We ran r2SCAN on Ta4C3 (No. 91) and found that its bulk modulus is 272 GPa.
We ran r2SCAN on HfTiC (No. 123) and found that its bulk modulus is 186 GPa.